Q: What does HSE06 on r²SCAN geometries give for the metal with the most spin at an O vacancy holding one H (charge 0; with one electron trapped on metals) in non-crystalline In–Ga–Zn oxide with [In]:[Ga]:[Zn] = 2:1:2 (remark: not checked against measurements; a learned potential made the glass; this method's Ga and In couplings were 30 to 70% too small in two measured radicals; the isotropic part lacks core polarization; such forms are almost never the stable ones; some sites may ionize in a larger cell; some sites have a separate and much higher structure than the next lower charge's)?
A: The isotropic ¹¹⁵In hyperfine coupling, mean over 8 sites where that is In is 4622 MHz, the lowest ¹¹⁵In Fermi contact hyperfine coupling over 8 sites where the metal in question is In is 2023 MHz, the maximum ¹¹⁵In a$_{iso}$ across the 8 sites where that metal is indium is 6997 MHz, the ¹¹⁵In isotropic hyperfine constant a$_{iso}$, 1σ over 8 sites where that metal is In is 1883 MHz, the mean isotropic hyperfine coupling constant of ¹¹⁵In over the 3 sites bonded to 3 O is 5464 MHz and the mean isotropic hyperfine coupling constant of ¹¹⁵In over the 5 sites bonded to 4 O is 4116 MHz.

Task: estimate the HSE06 on r²SCAN geometries result for an In atom (neighbours O at 2.10, 2.12, 2.15, 2.17 and 2.25 Å; H at 2.30 Å; nearest metal Zn at 3.07 Å; 2.28 Å from the defect) at an O vacancy holding one H (charge 0; as H on metal; the missing O was bonded to 2 In, 1 Ga and 1 Zn; nearest metals Ga at 1.8 Å, Zn at 2.0 Å, In at 2.3 Å, In at 3.6 Å and In at 3.7 Å) in amorphous InGaZnO4 (cooled at 270 K/ps) (remark: not checked against measurements; a learned potential made the glass; this method's Ga and In couplings were 30 to 70% too small in two measured radicals; the isotropic part lacks core polarization; this form is never the stable one in HSE06).
Answer: ¹¹⁵In Fermi contact hyperfine coupling 73.6 MHz, ¹¹⁵In hyperfine interaction along the principal axis of weakest coupling 71.5 MHz, intermediate-magnitude principal value of the ¹¹⁵In hyperfine tensor 72.0 MHz and largest-magnitude eigenvalue of the In-115 hyperfine matrix 77.4 MHz

Q: What does LAK on r²SCAN geometries give for an In atom (neighbours O at 2.08, 2.12, 2.13, 2.15 and 2.17 Å; nearest metal Zn at 3.02 Å; 4.37 Å from the defect) at an O vacancy with one H 2.4 Å away (charge 0; as H on metal; the missing O was bonded to 2 In and 2 Zn; the metals nearest to the vacant site are In at 1.8 Å, In at 2.0 Å, In at 2.5 Å, Zn at 2.5 Å and Zn at 2.8 Å) in non-crystalline In–Ga–Zn oxide with [In]:[Ga]:[Zn] = 5:1:6 (remark: not checked against measurements; a learned potential made the glass; it may ionize in a larger cell; the isotropic part lacks core polarization; this form is never the stable one in HSE06)?
A: The ¹¹⁵In Fermi contact hyperfine coupling is 48.3 MHz, the ¹¹⁵In hyperfine interaction along the principal axis of weakest coupling is 45.1 MHz, the intermediate-magnitude principal value of the ¹¹⁵In hyperfine tensor is 45.3 MHz and the largest-magnitude eigenvalue of the In-115 hyperfine matrix is 54.5 MHz.

Task: estimate the r2SCAN meta-GGA result for the metal with the most spin at an O vacancy holding one H (charge 0; with one electron trapped on metals) in non-crystalline In–Ga–Zn oxide with [In]:[Ga]:[Zn] = 1:2:1 (remark: not checked against measurements; a learned potential made the glass; this method's Ga and In couplings were 30 to 70% too small in two measured radicals; the isotropic part lacks core polarization; such forms are almost never the stable ones; some sites may ionize in a larger cell).
Answer: isotropic ¹¹⁵In hyperfine coupling, mean over 10 sites where that is In 4690 MHz, lowest ¹¹⁵In Fermi contact hyperfine coupling over 10 sites where the metal in question is In 2163 MHz, maximum ¹¹⁵In a$_{iso}$ across the 10 sites where that metal is indium 8107 MHz and ¹¹⁵In isotropic hyperfine constant a$_{iso}$, 1σ over 10 sites where that metal is In 2224 MHz

Task: estimate the HSE06 on r²SCAN geometries result for an In atom (neighbours O at 2.12, 2.13 and 2.20 Å; H at 1.93 Å; nearest metal Ga at 2.85 Å; 1.93 Å from the defect) at an O vacancy holding one H (charge 0; as H on metal; the missing O was bonded to 2 In, 1 Ga and 1 Zn; nearest metals In at 2.0 Å, Zn at 2.2 Å, Ga at 2.4 Å, In at 2.9 Å and Ga at 3.5 Å) in amorphous In-Ga-Zn oxide (In:Ga:Zn = 2:3:1) (remark: not checked against measurements; a learned potential made the glass; it may ionize in a larger cell; this method's Ga and In couplings were 30 to 70% too small in two measured radicals; the isotropic part lacks core polarization; this form is never the stable one in HSE06).
Answer: ¹¹⁵In Fermi contact hyperfine coupling 812 MHz, ¹¹⁵In hyperfine interaction along the principal axis of weakest coupling 740 MHz, intermediate-magnitude principal value of the ¹¹⁵In hyperfine tensor 746 MHz and largest-magnitude eigenvalue of the In-115 hyperfine matrix 949 MHz

Task: estimate the LAK on r²SCAN geometries result for an In atom (neighbours O at 2.07, 2.11, 2.14, 2.15 and 2.35 Å; nearest metal Zn at 3.04 Å; 4.22 Å from the defect) at an O vacancy holding one H (charge 0; as H on metal; the missing O was bonded to 1 In, 1 Ga and 1 Zn; nearest metals In at 2.0 Å, Zn at 2.2 Å, Ga at 2.4 Å, Zn at 3.1 Å and Zn at 3.2 Å) in non-crystalline In–Ga–Zn oxide with [In]:[Ga]:[Zn] = 1:1:2 (remark: not checked against measurements; a learned potential made the glass; it may ionize in a larger cell; the isotropic part lacks core polarization; this form is never the stable one in HSE06).
Answer: ¹¹⁵In Fermi contact hyperfine coupling 91.0 MHz, ¹¹⁵In hyperfine interaction along the principal axis of weakest coupling 86.0 MHz, intermediate-magnitude principal value of the ¹¹⁵In hyperfine tensor 87.0 MHz and largest-magnitude eigenvalue of the In-115 hyperfine matrix 99.0 MHz

Q: What does LAK on r²SCAN geometries give for an In atom (neighbours O at 2.03, 2.07, 2.12, 2.15 and 2.16 Å; nearest metal In at 3.14 Å; 4.92 Å from the defect) at an O vacancy with one H 3.2 Å away (charge 0; as H on metal; the missing O was bonded to 2 Ga and 1 Zn; the metals nearest to the vacant site are Ga at 1.8 Å, In at 1.9 Å, Zn at 1.9 Å, Ga at 3.2 Å and Ga at 3.3 Å) in amorphous In-Ga-Zn oxide (In:Ga:Zn = 2:1:1) (remark: not checked against measurements; a learned potential made the glass; the isotropic part lacks core polarization; this form is never the stable one in HSE06)?
A: The ¹¹⁵In Fermi contact hyperfine coupling is 84.0 MHz, the ¹¹⁵In hyperfine interaction along the principal axis of weakest coupling is 82.0 MHz, the intermediate-magnitude principal value of the ¹¹⁵In hyperfine tensor is 82.0 MHz and the largest-magnitude eigenvalue of the In-115 hyperfine matrix is 88.0 MHz.

Q: What does r2SCAN meta-GGA give for an In atom (neighbours O at 2.03, 2.19, 2.32, 2.34 and 2.37 Å; nearest metal Ga at 3.19 Å; 1.83 Å from the defect) at an O vacancy (charge +1; the missing O was bonded to 1 In and 2 Ga; nearest metals Ga at 1.6 Å, In at 1.8 Å, Ga at 2.6 Å, Ga at 3.3 Å and In at 3.4 Å) in amorphous In-Ga oxide (In:Ga = 1:2) (remark: not checked against measurements; a learned potential made the glass; this method's Ga and In couplings were 30 to 70% too small in two measured radicals; the isotropic part lacks core polarization; this form is never the stable one in HSE06)?
A: The ¹¹⁵In Fermi contact hyperfine coupling is 1137 MHz, the ¹¹⁵In hyperfine interaction along the principal axis of weakest coupling is 1081 MHz, the intermediate-magnitude principal value of the ¹¹⁵In hyperfine tensor is 1087 MHz and the largest-magnitude eigenvalue of the In-115 hyperfine matrix is 1244 MHz.